DFT results

At the SCAN+rVV10 level, Pb3SeO6 (R-3) shows a mh* (harmonic average over directions) of 0.956 m0.

At the PET-OMAD-S (machine-learned potential) level, rhombohedral MgZn6Se5Te2 (R3m, rhombohedral) shows a lowest zone-centre optic mode frequency (negative when imaginary) of 23.64 cm⁻¹.

According to TASK, trigonal NbMo2Se4Te2 (P3m1, trigonal) has a calculated energy gap of 0.00 eV.

In the lab, unstrained Mg2Ge (antifluorite, Fm-3m) shows a smallest direct gap of 1.64 eV (E0 transition at k = 0, tentative assignment, electroreflectance). According to MS2, antifluorite Mg2Ge (Fm-3m) (on the lattice of Mg2Si) has a calculated minimum vertical band gap of 1.613 eV.

At the PET-OMat-S (machine-learned potential) level, tetragonal CeCu2Pb2 (I4/mmm, tetragonal) shows a formation energy from the elements of -0.05 eV atom⁻¹.

According to DFT (PBEsol), orthorhombic BaPdSn2 (Cmcm, orthorhombic) has an elastic Debye temperature θD of 213.0 K.

According to GLLB-SC, tetragonal OCl2 (I4_1/amd, tetragonal) has a calculated minimum vertical band gap of 3.156 eV.

At the HSE06 hybrid DFT level, CsLi2AsO4 (I-42m) shows a density of 3.994 g/cm³, an average nearest-neighbor distance of 1.973 Å, an a of 5.563 Å and a mean distance d_avg of the 4 nearest atoms from the Li site of 2.241 Å.

According to BLYP, monoclinic RhCu11 (C2/m, monoclinic) has a D(E) averaged from about 0.4 eV below to about 0.4 eV above EF of 0.395 states/eV per atom.

At the rev-vdW-DF2 level, tetragonal ordered FeS0.25Te0.75 (P4mm, tetragonal) shows a D(E) averaged from about 0.2 eV below to about 0.2 eV above EF of 0.719 states/eV per atom, a DOS spin polarization near EF of -5.97 %, a highest spin magnetic moment among all atomic sites of 1.880 Bohr magnetons, a MCA energy (positive for easy-axis anisotropy) of 0.167 meV per atom, a magneto-crystalline anisotropy energy (MAE) per volume (positive values favour an easy axis) of 1.333 MJ/m³ and a mL (most magnetic element) of 0.044 Bohr magnetons.

According to PET-OMat-S (machine-learned potential), tetragonal Ti6CoPt (I4/mmm, tetragonal) (remark: without LO-TO splitting) has a maximum zone-center phonon frequency (no LO-TO splitting) of 278 cm⁻¹.

According to DFT (PBEsol), BaGa2Se2Te2 (Cccm) (remark: doubtful) has a low-frequency dielectric constant of 11.9.